Simulation summary

## Al5Mn6Ge [Cmmm]
DFT (r2SCAN) results
magnetization M: 1.4 μ_B/atom

## MnIr2Sn [Fm-3m]
WC results
magnetization M: 1.2 μ_B/atom

## O [P4_2/mnm]
vdW-DF-cx results
magnetization M: 1.0 μ_B/atom

## ordered NbVRuAl0.75Ga0.25 [P-43m]
hybrid DFT (HSE06) results
magnetization M: 0.7 μ_B/atom

## CaMnRuSi2 [I-4m2], spins parallel
DFT (PBEsol) results
magnetization M: 0.5 μ_B/atom

## PtVTe4 [P2/m]
PBEsol+SOC results
magnetization M: 0.3 μ_B/atom

## CoAg4 [Ibam], under uniaxial strain of +1.5% in the [100] direction
DFT (r2SCAN) results
magnetization M: 0.4 μ_B/atom

## IrCsF6 [R-3m]
WC results
magnetization M: 0.2 μ_B/atom

## CrZrSe4 [P2/m]
LDA (VWN) results
magnetization M: 0.4 μ_B/atom

## Zn2Mn2HgSTe4 [P1]
HLE16 results
magnetization M: 1.0 μ_B/atom

## CuDyOSe [P4/nmm], (100) in-plane biaxial strain of -2.25%
hybrid DFT (HSE06) results
magnetization M: 1.2 μ_B/atom

## Pb2Co [Fddd]
DFT (PBEsol) results
magnetization M: 0.1 μ_B/atom